Computed values

DFT-PBEsol predicts that tetragonal B2CSe (I-42d, No. 122) has a Debye temperature derived from elastic moduli of 946.1 K. PET-MAD-S 1.6+D3(BJ) (machine-learned potential) predicts that orthorhombic Fr2S3 (Cmc2_1, No. 36) has a Debye temperature derived from elastic moduli of 118.4 K. MACE-MPA-0 (machine-learned potential) predicts that monoclinic InB3Sb4 (Cm, No. 8) has a Debye temperature derived from elastic moduli of 269.5 K. MACE-MPA-0 (machine-learned potential) gives monoclinic Fe3LiNa2O6 (C2/m, No. 12) a Debye temperature derived from elastic moduli of 611.3 K. DFT-PBEsol predicts that monoclinic Pb2CuAs3 (Cc, No. 9) has a Debye temperature derived from elastic moduli of 179.5 K. DFT-PBEsol predicts that orthorhombic Sn2TlMn3Ti6 (Cmmm, No. 65) has a Debye temperature derived from elastic moduli of 306.1 K. DFT-PBEsol gives cubic AlNiWTi (F-43m, No. 216) a Debye temperature derived from elastic moduli of 319.7 K. PET-MAD-S 1.6 (machine-learned potential) predicts that orthorhombic In5PSb4 (Imm2, No. 44) has a Debye temperature derived from elastic moduli of 206.1 K. DFT-PBEsol gives orthorhombic CuIr4Ta3 (Pmmm, No. 47) a Debye temperature derived from elastic moduli of 318.7 K. DFT (r2SCAN) predicts that orthorhombic In2Sc4AsTe (Cmmm, No. 65) has a Debye temperature derived from elastic moduli of 208.8 K. hybrid DFT (HSE06) predicts that monoclinic Mg3PCl3 (Pm, No. 6) has a Debye temperature derived from elastic moduli of 247.8 K. hybrid DFT (HSE06) predicts that orthorhombic TaHfB4 (Pmmm, No. 47) has a Debye temperature derived from elastic moduli of 700.6 K. MACE-MPA-0 (machine-learned potential) gives TaNb5Te6 (P-62m) (remark: doubtful: it relaxed to a cell whose proportions differ from the given one's by over 8%) a Debye temperature derived from elastic moduli of 302.7 K. DFT-PBEsol predicts that tetragonal Ga2AlZr (P4/mmm, No. 123) has a Debye temperature derived from elastic moduli of 347.5 K. PET-OMat-S (machine-learned potential) gives Sr5Ca3N4Se (Cm) a Debye temperature derived from elastic moduli of 254.4 K. DFT (r2SCAN) gives rhombohedral CaSb2SnO6 (R3, No. 146) (remark: doubtful) a Debye temperature derived from elastic moduli of 309.1 K.